At the RPBE on rescaled rev-vdW-DF2 geometries level, Si/Ti-terminated Ti5Si3(0001) with one Ti atom 1.1 Å below the surface replaced by Rh (remark: the same calculation in rev-vdW-DF2 missed its lab check on pure metals) shows a Rh_Ti defect formation energy with chemical potentials from solid Rh and solid Ti of -0.28 eV and an E_segr from a like site at 3.8 Å depth to this site (negative if exothermic) of -0.06 eV.